oxygen vacancy (V_O) in amorphous InGaZnO4 quenched at 3 K/ps, averaged across samples
functional: DD-PBE0 + transition-state theory with r2SCAN prefactors
remark: a learned potential made the glass; not checked against measurements
log10 of the defect diffusion coefficient in cm²/s for charge state +2 at 100 °C: -22.7
log10 of the defect diffusion coefficient in cm²/s for charge state +2 at 200 °C: -18.1
log10 of the defect diffusion coefficient in cm²/s for charge state +2 at 300 °C: -15.1
log10 of the defect diffusion coefficient in cm²/s for charge state +2 at 400 °C: -13.0